Ag$_{2}$In$_{5}$ (C2/m) by SevenNet-0 (machine-learned potential) (remark: doubtful: it relaxed to a cell whose proportions differ from the given one's by over 8%) => formation energy 0.00 eV/atom
Al$_{3}$BiGaP$_{3}$ (R3m) by PBEsol => formation energy -0.29 eV/atom
Al$_{2}$CoPt$_{2}$ (Imm2) by LAK (remark: doubtful: it includes the strain energy of another functional's geometry) => formation energy -0.43 eV/atom
Ni5Ag2Sn (I4/mmm) by vdW-DF-cx (remark: doubtful: it includes the strain energy of another functional's geometry) => formation energy 0.09 eV/atom
titanium orthosilicate (P2$_{1}$) by SevenNet-0 (machine-learned potential) => formation energy -2.93 eV/atom
TlGaSeTe (R3m) by HSE06+D3(BJ) => formation energy -0.28 eV/atom
C$_{3}$In$_{3}$Sc (P6$_{3}$/mmc) by SG4 => formation energy 0.55 eV/atom
MoS$_{6}$SrW (C2/m) by HSE06 => formation energy -0.84 eV/atom